{"compound": "orthorhombic CaCl2", "space_group": "Pnnm, no. 58", "method": "r2SCAN+rVV10", "electric field gradient Vzz at Ca [×10²¹ V/m²]": -0.70, "quadrupole asymmetry parameter for calcium": 0.90, "size of the Ca NMR quadrupolar coupling CQ [MHz]": 0.690, "highest ν_NQR(Ca) [MHz]": 0.135, "electric field gradient Vzz at Cl [×10²¹ V/m²]": -4.50, "quadrupole asymmetry parameter for chlorine": 0.41}
{"compound": "Al2S3", "space_group": "Fddd, no. 70", "method": "r²SCAN", "electron density-of-states effective mass [m_e]": 0.98, "effective density of states at the conduction band edge at 300 K [per cm³]": 2.4e+19, "energy difference between the first and second conduction bands [eV]": 0.00, "effective mass of holes [m_e]": 0.96, "density-of-states mass md* for holes [m_e]": 3.1, "effective density of states in the valence band at 300 K [per cm³]": 1.3e+20}
{"compound": "Ca3Al2N4", "space_group": "C2/m", "method": "r²SCAN", "average atomic basin volume of calcium from Bader analysis [Å³]": 12.7, "average atomic basin volume of aluminum from Bader analysis [Å³]": 4.3, "average atomic basin volume of nitrogen from Bader analysis [Å³]": 19.9}
{"compound": "HfVCo", "space_group": "Amm2, no. 38", "method": "r²SCAN", "average Hf Bader charge [e]": 1.22, "average V Bader charge [e]": 0.02, "average Co Bader charge [e]": -1.24}
{"compound": "Mn3O5F", "space_group": "C2/m, no. 12", "method": "r2SCAN+U", "average atomic basin volume of manganese from Bader analysis [Å³]": 7.0, "average atomic basin volume of oxygen from Bader analysis [Å³]": 11.3, "average atomic basin volume of fluorine from Bader analysis [Å³]": 10.6}
{"compound": "Pb3O(BO3)F", "space_group": "Pbcm, no. 57", "method": "r2SCAN+rVV10", "electron effective mass me* along the b direction [m_e]": 0.46, "electron effective mass along the c axis [m_e]": 0.80, "me*[100] [m_e]": 1.6}
{"compound": "YInSe3", "space_group": "P21/m, no. 11", "method": "HSE06", "calculated Eg (direct) [eV]": 2.01, "calculated band gap with SOC [eV]": 1.97}
{"compound": "Ti2Ni9Sb", "space_group": "P4/mmm", "method": "r²SCAN", "electron occupation of the 3d subshell per titanium atom": 2.9, "centroid of the occupied Ti 3d PDOS (EF = 0) [eV]": -3.00, "electron occupation of the 3d subshell per nickel atom": 8.9, "centroid of the occupied Ni 3d PDOS (EF = 0) [eV]": -2.29, "electron occupation of the 5s subshell per antimony atom": 1.6, "centroid of the occupied Sb 5s PDOS (EF = 0) [eV]": -11.15}
{"compound": "VPd12Te3", "space_group": "P4/mmm, no. 123", "method": "r²SCAN", "average atomic basin volume of vanadium from Bader analysis [Å³]": 10.2, "average atomic basin volume of palladium from Bader analysis [Å³]": 16.0, "average atomic basin volume of tellurium from Bader analysis [Å³]": 19.5}
{"compound": "NaMgH3", "space_group": "Pnma", "method": "r²SCAN", "size of the Mg NMR quadrupolar coupling CQ [MHz]": 0.514, "highest ν_NQR(Mg) [MHz]": 0.148}
{"compound": "Ir5CuAl4", "space_group": "P4/mmm, no. 123", "method": "r²SCAN", "remark": "metallic, and in good metals electrons carry most of the heat", "electronic part of the thermal conductivity at 300 K derived from the electrical resistivity via the W–F law [W m-1 K-1]": 110, "K/G": 1.89, "compressional wave velocity [km s⁻¹]": 5.50, "shear wave velocity [km s⁻¹]": 3.06, "Debye sound velocity vD [km s⁻¹]": 3.41, "Debye characteristic temperature [K]": 428, "minimum lattice thermal conductivity [W m-1 K-1]": 1.2}
{"compound": "RbPbInCl4", "space_group": "I4mm, no. 107", "method": "r2SCAN+rVV10", "me* [m_e]": 1.10}
{"compound": "NaCuZrSeS2", "space_group": "Cmcm, no. 63", "method": "r2SCAN shifted to the HSE06 gap", "real part of the refractive index for E ∥ a at 589 nm": 3.25, "refractive index for 589 nm light polarised parallel to the b-axis": 2.71, "refractive index along the c axis at 589 nm": 3.91}
{"compound": "Li3TaO4", "space_group": "I4/mmm, no. 139", "method": "r²SCAN", "average atomic basin volume of lithium from Bader analysis [Å³]": 2.8, "average atomic basin volume of tantalum from Bader analysis [Å³]": 9.0, "average atomic basin volume of oxygen from Bader analysis [Å³]": 13.5}
{"compound": "C3H4BN2Cl3", "space_group": "P-1, no. 2", "method": "r2SCAN+rVV10", "electron occupation of the 2p subshell per nitrogen atom": 3.6, "mean energy of the filled nitrogen 2p states measured from the valence band edge [eV]": -6.05, "electron occupation of the 3p subshell per chlorine atom": 5.3, "mean energy of the filled chlorine 3p states measured from the valence band edge [eV]": -1.99}
{"compound": "Ra2AcRuO6", "space_group": "C2/m, no. 12", "method": "r²SCAN", "average spin moment per Ru atom including induced moments [Bohr magnetons]": 2.93}
{"compound": "CaFeSn(PO4)3", "space_group": "R3c, no. 161", "method": "r2SCAN+U", "electron occupation of the 3p subshell per phosphorus atom": 1.0, "mean energy of the filled phosphorus 3p states measured from the valence band edge [eV]": -5.16, "electron occupation of the 2p subshell per oxygen atom": 5.1, "mean energy of the filled oxygen 2p states measured from the valence band edge [eV]": -2.93}
{"compound": "Ba3SrTi4O12", "space_group": "I4mm, no. 107", "method": "r²SCAN", "electron occupation of the 5p subshell per barium atom": 5.9, "mean energy of the filled barium 5p states measured from the valence band edge [eV]": -10.21, "electron occupation of the 3d subshell per titanium atom": 2.0, "mean energy of the filled titanium 3d states measured from the valence band edge [eV]": -3.13, "electron occupation of the 2p subshell per oxygen atom": 5.1, "mean energy of the filled oxygen 2p states measured from the valence band edge [eV]": -2.20}
{"compound": "Ta2NbC3", "space_group": "Immm", "method": "r²SCAN", "single-crystal elastic constant C11 [GPa]": 619, "single-crystal elastic constant C12 [GPa]": 135, "single-crystal elastic constant C13 [GPa]": 237, "single-crystal elastic constant C22 [GPa]": 728, "single-crystal elastic constant C23 [GPa]": 133, "single-crystal elastic constant C33 [GPa]": 618}
{"compound": "NaBa2PuO6", "space_group": "Fm-3m, no. 225", "method": "r2SCAN+U", "cell volume per atom [Å³/atom]": 15.5}
{"compound": "ordered Cs0.75K0.25Se", "space_group": "Immm, no. 71", "method": "r2SCAN+rVV10", "electric field gradient Vzz at K [×10²¹ V/m²]": 4.72, "quadrupole asymmetry parameter for potassium": 0.16, "size of the K NMR quadrupolar coupling CQ [MHz]": 6.89, "highest ν_NQR(K) [MHz]": 3.46, "electric field gradient Vzz at Se [×10²¹ V/m²]": 61.4, "quadrupole asymmetry parameter for selenium": 0.00}
{"compound": "La2Mn2C3", "space_group": "C2/m, no. 12", "method": "r²SCAN", "average atomic basin volume of lanthanum from Bader analysis [Å³]": 21.2, "average atomic basin volume of manganese from Bader analysis [Å³]": 11.0, "average atomic basin volume of carbon from Bader analysis [Å³]": 13.8}
{"compound": "Co2RuInC", "space_group": "P4/mmm, no. 123", "method": "r²SCAN", "cobalt 3d density of states at the Fermi energy per eV per cobalt atom": 0.53, "ruthenium 4d density of states at the Fermi energy per eV per ruthenium atom": 0.48, "indium 5s density of states at the Fermi energy per eV per indium atom": 0.012, "indium 5p density of states at the Fermi energy per eV per indium atom": 0.067, "carbon 2p density of states at the Fermi energy per eV per carbon atom": 0.13}
{"compound": "ordered ZrI2.5Cl0.5", "space_group": "Amm2, no. 38", "method": "r2SCAN+rVV10", "calculated energy gap [eV]": 0.19}
{"compound": "CaZrF6", "space_group": "Cmme", "method": "r²SCAN", "band gap Eg neglecting spin-orbit coupling (r2SCAN) [eV]": 7.10}
{"compound": "VNiZn", "space_group": "I4mm, no. 107", "method": "r²SCAN", "λ at the reflectance dip [nm]": 610, "reflectivity at the bottom of the spectral dip [%]": 51}
{"compound": "SrNi", "space_group": "P63/mmc", "method": "r2SCAN+rVV10", "d ln M/d ln V": 3.28, "bulk modulus [GPa]": 28.2}
{"compound": "BaNi2In3", "space_group": "Cmcm, no. 63", "method": "r²SCAN", "cell volume per atom [Å³/atom]": 22.0}
{"compound": "NaLaOsO6", "space_group": "P312, no. 149", "method": "r²SCAN", "electron density-of-states effective mass [m_e]": 1.1, "effective density of states at the conduction band edge at 300 K [per cm³]": 2.8e+19, "energy difference between the first and second conduction bands [eV]": 0.44, "effective mass of holes [m_e]": 6.2, "density-of-states mass md* for holes [m_e]": 17, "effective density of states in the valence band at 300 K [per cm³]": 1.7e+21}
{"compound": "GaVO4", "space_group": "Pnc2, no. 30", "method": "r²SCAN", "E_f [eV atom⁻¹]": -2.29}
{"compound": "Cs5PTe", "space_group": "P4/mmm, no. 123", "method": "r2SCAN+rVV10", "me* [m_e]": 0.38}
{"compound": "BaMg2GaGe", "space_group": "I4mm, no. 107", "method": "r²SCAN", "electron occupation of the 5p subshell per barium atom": 6.0, "centroid of the occupied Ba 5p PDOS (EF = 0) [eV]": -13.63, "electron occupation of the 4s subshell per gallium atom": 1.5, "centroid of the occupied Ga 4s PDOS (EF = 0) [eV]": -6.12, "electron occupation of the 4p subshell per gallium atom": 3.2, "centroid of the occupied Ga 4p PDOS (EF = 0) [eV]": -1.75}